Simulation summary

crystal; system; functional; min. nonbonded d(Cl···B), Cl in adsorbate, B in surface [Å]; maximum change in B–Cl bond length upon adsorption [Å]
BCl3 adsorbed on a free monolayer of h-BN; coverage 0.74 per nm², intact; r²SCAN+rVV10; 3.54; 0.002